When In3Sn (C2/m) is calculated with DFT-r2SCAN, the average volume per atom is 27 A^3/atom.
When PtIn16Ga15Sb32 (I-4m2) is calculated with r2SCAN+rVV10, the average volume per atom is 31 A^3/atom.
When IrCuAl2 (P4/mmm) is calculated with r2SCAN+rVV10, the average volume per atom is 13 A^3/atom.
When MgPd6Sb (P4/mmm) is calculated with DFT-r2SCAN, the average volume per atom is 16 A^3/atom.